MoCo2CuAl4 in R-3m by r2SCAN-L -> E<sub>f</sub> -0.3 eV/atom
tetragonal uranium nickel phosphide (UNiP<sub>2</sub>) in P4/nmm, +1% biaxial strain in the (001) plane by PET-OMat-S (machine-learned potential) -> mean atomic volume 16 Å^3/atom
Eu2Y4FeCu in Pmc21 by PBE+U -> a-axis lattice constant 9.863 angstrom, lattice constant b 6.502 angstrom, lattice constant c 7.217 angstrom
Ne in Fm-3m by LDA+SOC -> electron effective mass 0.77 m₀ [measured: Ne (solid, Fm-3m): electron mass 0.5 m_e (from Wannier series of methyl iodide impurity, impurity absorption spectra)]
monoclinic scandium manganese gallium carbide (Sc<sub>2</sub>Mn<sub>2</sub>Ga<sub>2</sub>C) in C2/m by r2SCAN -> electronic DOS in a window of about ±0.2 eV centered on the Fermi energy 0.490 states/eV per atom
rhombohedral ordered In<sub>0.25</sub>Ga<sub>0.75</sub>Ni in R-3m by MACE-MPA-0 (machine-learned potential) -> E<sub>f</sub> -0.3 eV/atom
Hf2VIn in P4/mmm by r2SCAN -> electronic DOS in a window of about ±0.2 eV centered on the Fermi energy 0.974 states/eV per atom, mean carrier speed at the Fermi energy 3.027 10⁵ m/s
rhombohedral ordered Si<sub>0.375</sub>Ge<sub>0.625</sub> in R3m, +3% biaxial strain in the (0001) plane by GW (G0W0 from r2SCAN) -> calculated band gap E<sub>g</sub> 0.6 eV
triclinic C<sub>12</sub>H<sub>36</sub>Cl<sub>12</sub>O<sub>6</sub>S<sub>6</sub>Tc<sub>3</sub> in P-1 by rVV10 (remark: doubtful) -> m<sub>h</sub>* (harmonic average over directions) 6.816 m₀
orthorhombic tantalum cobalt selenide (TaCoSe<sub>5</sub>) in Cmcm, on the lattice of TaCoTe5 by optB88-vdW -> spin polarization near the Fermi level -52.60 %, largest local spin magnetic moment μ<sub>spin</sub> 1.255 μB
Pt3AuZn4 in P4/mmm by BEEF-vdW -> electronic DOS in a window of about ±0.2 eV centered on the Fermi energy 0.247 states/eV per atom
trigonal Pb<sub>3</sub>GeSn<sub>2</sub> in P3m1 by AM05 -> mean atomic volume 36 Å^3/atom